Computed values

formula  symmetry  case  method  remark  electron band mass [m_e]  experiment
cesium magnesium bromide  P63/mmc, no. 194  keeping the CsCdBr3 lattice  PBE+D3(BJ)  -  0.32  -
K$_3$Sb  P6$_3$/mmc  external pressure of 4 GPa  r²SCAN  -  0.21  -
Ge$_3$Si$_3$N$_8$  Imm2  +1.5% uniaxial deformation along [100]  PBE+D3(BJ)  -  0.37  -
Mg$_3$Zn$_5$O$_8$  Cm  -0.5% uniaxial deformation along [100]  GGA-PBEsol  -  0.22  -
AlN  -  -  GGA-PBEsol  -  0.29  -
WMoS$_4$  -  freestanding sheet  GFN1-xTB (tight binding)  -  0.49  -
YSc$_2$Ga$_3$N$_6$  P3m1  -  GGA-PBEsol  -  0.39  -
W4S3Se5  P3m1  +2% biaxial strain in the (0001) plane, other dimensions held  rev-vdW-DF2  -  0.42  -
GaB$_2$N$_2$As  Cm  biaxially strained by +2.4% in the (001) plane, cell otherwise fixed  LDA  -  0.36  -
Li2TaNbO6  R3  at 5 GPa  rev-vdW-DF2  doubtful  3.62  -
InGaAl2O6  Cm  -  r²SCAN  -  0.32  -
Sn$_3$S$_4$Se$_2$  -  freestanding sheet  GGA-PBE  doubtful  0.35  -
Na2ZrMoO6  R3  -  GGA-PBEsol  doubtful  0.81  -
Cd$_2$SSe  R3m  sheared by +3.6% between the [11-20] and [0001] axes  GGA-PBE  doubtful: the differences between the cells may be largely numerical noise or rounding  0.08  -
GaAlPSb  Pmm2  -  GGA-PBEsol  doubtful: the gap is so narrow that the bands may be inverted  0.15  -
TiSi$_2$O$_6$  C222  -  GGA-PBE  doubtful  3.33  -
alpha-Si$_3$N$_4$  -  biaxially strained by +1.5% in the (0001) plane, cell otherwise fixed  GGA-PBEsol  -  0.73  Si3N4 (amorphous): electron mass = 0.5 m_e (film, approximate value)
Y$_2$GeSiO$_7$  Cm  -  GGA-PBE  -  0.49  -
Sb$_2$SeTe$_2$  -  freestanding sheet  LDA  -  0.09  -
Pb$_2$TiSnO$_6$  P4/mmm  -  r²SCAN  doubtful  0.77  -
SrPbTi$_2$O$_6$  Pmm2  fixed SrPbZr$_2$O$_6$ cell  GGA-PBE  doubtful  1.01  -
BaSr$_2$Sn$_3$O$_9$  P4/mmm  -  GGA-PBEsol  -  0.19  -
Ca2TiSnO6  Pmm2  at 8 GPa  GGA-PBE  doubtful  1.25  -
GeCr2SiS6  R3  -  r2SCAN+rVV10  not the ground state  1.44  -